Simulation summary

compound & system & theory & remark & vacuum-level shift ΔE_vac from the unmodified surface, with the slab-interior potential as reference [eV] \\
\hline
rearranged model of free-OH-bearing amorphous SiO2 with HCl adsorbed at an areal density of 5.5 nm⁻² & 1.45 nm² cell & r2SCAN+rVV10 & a rebuilt layer, which a real surface needn't reach; one patch of a glass that a learned potential made & 0.32 \\